Q: What does r2SCAN+rVV10 give for amorphous 72SiO2·28BaO (remark: a learned potential made the glass)?
A: The isochoric specific heat capacity from harmonic phonons at 100 K is 0.225 J/g·K, the isochoric specific heat capacity from harmonic phonons at 150 K is 0.320 J/g·K, the isochoric specific heat capacity from harmonic phonons at 200 K is 0.397 J/g·K, the isochoric specific heat capacity from harmonic phonons at 250 K is 0.459 J/g·K, the isochoric specific heat capacity from harmonic phonons at 300 K is 0.512 J/g·K and the isochoric specific heat capacity from harmonic phonons at 400 K is 0.590 J/g·K.